1. TiNiAl4 (space group I2_12_12_1): GGA-PBEsol mean density of states in a window of roughly ±0.4 eV centred on E_F 0.536 states/eV per atom, E − E(F222 ordering) -57.19 meV atom⁻¹
2. PbSn2HgSe4 (space group P2/m): HSE mean density of states in a window of roughly ±0.4 eV centred on E_F 0.165 states/eV per atom
3. G-phase MnAl12, at 10 GPa: OFR2 mean density of states in a window of roughly ±0.4 eV centred on E_F 0.254 states/eV per atom
4. SnPbGe3Si (space group Cc): GGA-PBEsol (remark: doubtful: it relaxed to a cell whose proportions differ from the given one's by over 8%) mean density of states in a window of roughly ±0.4 eV centred on E_F 0.094 states/eV per atom, ΔE relative to the Cm ordered structure (71% unlike pairs) 0.388 meV atom⁻¹
5. FeCoPd4Ni10 (space group C2/m), -0.5% uniaxial strain along [010]: HSE03 mean density of states in a window of roughly ±0.4 eV centred on E_F 0.407 states/eV per atom, spin polarization around the Fermi energy -47.41 %, largest local spin magnetic moment μ_spin 3.422 Bohr magnetons
6. TiPtO4 (space group Imm2): GGA-PBEsol mean density of states in a window of roughly ±0.4 eV centred on E_F 0.164 states/eV per atom, E − E(P2/m ordering) 10.41 meV atom⁻¹
7. AlB5N3P3 (space group Amm2): HSE (remark: doubtful) mean density of states in a window of roughly ±0.4 eV centred on E_F 0.150 states/eV per atom
8. Hf2TiIrO8 (space group C2/m), -1.5% biaxial strain in the (001) plane: r²SCAN mean density of states in a window of roughly ±0.4 eV centred on E_F 0.215 states/eV per atom, spin polarization around the Fermi energy -71.59 %, largest local spin magnetic moment μ_spin 0.648 Bohr magnetons, strain energy E_s 5.067 meV atom⁻¹, mean in-plane stress σ_∥ (positive = tensile) -4.430 GPa
9. TaGeNi12Ga2 (space group I4/mmm): DFT-LDA mean density of states in a window of roughly ±0.4 eV centred on E_F 0.793 states/eV per atom
10. Ni6CuAgGa4 (space group I4/mmm), +3% biaxial strain in the (100) plane: r²SCAN mean density of states in a window of roughly ±0.4 eV centred on E_F 0.491 states/eV per atom, strain energy E_s 16.63 meV atom⁻¹, mean in-plane stress σ_∥ (positive = tensile) 6.829 GPa
11. D024 TiPt3 (space group P6_3/mmc), +1% biaxial strain in the (10-10) plane: GGA-PBEsol mean density of states in a window of roughly ±0.4 eV centred on E_F 0.552 states/eV per atom, strain energy E_s 4.016 meV atom⁻¹, mean in-plane stress σ_∥ (positive = tensile) 4.493 GPa
12. CoCu3 (space group Pm-3m), spins up-up-down-down: BEEF-vdW mean density of states in a window of roughly ±0.4 eV centred on E_F 1.096 states/eV per atom, largest local spin magnetic moment μ_spin 1.571 Bohr magnetons, relative energy vs. the run started with all spins parallel 1.509 meV per Co atom
13. Ba2FeF6 (space group I4/mmm), spins alternating (101) planes: GGA-PBEsol mean density of states in a window of roughly ±0.4 eV centred on E_F 0.365 states/eV per atom, largest local spin magnetic moment μ_spin 3.488 Bohr magnetons, E − E_FM (reference started ferromagnetic) -36.14 meV per Fe atom; vs observed: Ba2FeF6 (I4/mmm): ordered moment = 3.46 μB (for Fe, 4.2 K)
14. Ba4Cu2Au (space group P-1), P-1 order: r²SCAN+D4 mean density of states in a window of roughly ±0.4 eV centred on E_F 0.800 states/eV per atom
15. Si4CSn2Ge (space group P1): HSE mean density of states in a window of roughly ±0.4 eV centred on E_F 0.214 states/eV per atom
16. NbPd6Cu (space group Amm2), +3% biaxial strain in the (010) plane: r²SCAN+SOC mean density of states in a window of roughly ±0.4 eV centred on E_F 0.693 states/eV per atom
17. Nb3Ru5Ni4 (space group Pmmm): MS-B86bl mean density of states in a window of roughly ±0.4 eV centred on E_F 0.756 states/eV per atom
18. UPt2In (space group I4/mmm), +3% biaxial strain in the (001) plane: GGA-PBEsol mean density of states in a window of roughly ±0.4 eV centred on E_F 1.711 states/eV per atom, largest local spin magnetic moment μ_spin 1.518 Bohr magnetons, strain energy E_s 19.59 meV atom⁻¹, mean in-plane stress σ_∥ (positive = tensile) 5.332 GPa
19. ZrTeSe (space group P-3m1): rVV10 mean density of states in a window of roughly ±0.4 eV centred on E_F 0.306 states/eV per atom, G_Hill 20.00 GPa, E_Hill 49.61 GPa, second-order elastic constant C11 85.01 GPa, second-order elastic constant C12 20.15 GPa, second-order elastic constant C13 12.91 GPa
20. Sr2VNbO6 (space group C2/m), spins ferromagnetic: v2-sregTM mean density of states in a window of roughly ±0.4 eV centred on E_F 0.304 states/eV per atom
21. Rh3Ni3Ag2Al8 (space group P4/mmm), on the lattice of Rh3Ni3Cu2Al8: WC mean density of states in a window of roughly ±0.4 eV centred on E_F 0.393 states/eV per atom
22. Ti5CrMn6 (space group Immm), at 5 GPa: vdW-DF-C09 mean density of states in a window of roughly ±0.4 eV centred on E_F 0.902 states/eV per atom
23. ordered PtS0.4Se0.8Te0.8 (space group P3m1): r²SCAN+D3(BJ) mean density of states in a window of roughly ±0.4 eV centred on E_F 0.305 states/eV per atom
24. Mo5Ge3 (space group I4/mcm), +2.25% shear strain between [100] and [001]: GGA-PBEsol mean density of states in a window of roughly ±0.4 eV centred on E_F 0.673 states/eV per atom, strain energy E_s 2.167 meV atom⁻¹, tangential stress 2.109 GPa